Computed values

| Formula | System | Theory | Remark | Specific surface energy (mean of both faces, relative to the crystal and free HCl and H2O at 0 K) [J m⁻²] | E_form referenced to monoclinic P21/c bulk and free molecular HCl and H2O at 0 K [meV per cation] | Formation energy of the Cl-substituted slab from the clean slab and HCl with loss of H2O, per O replaced by 2 Cl (negative if favourable) [eV] | Magnitude of the vacuum-level step across the film [eV] |
|---|---|---|---|---|---|---|---|
| freestanding (112)-oriented tetragonal HfO2 (P42/nmc) thin film with a thickness of 8 cation layers | Miller indices refer to a 3.6 × 3.6 × 5.2 Å cell, 1 O per 36 Å² cell on each surface replaced by 2 Cl each | r2SCAN on r2SCAN+rVV10 geometries | not checked against measurements; it may have no barrier to the lower form; only metastable | 0.58 | 311.0 | -2.855 | 0.00 |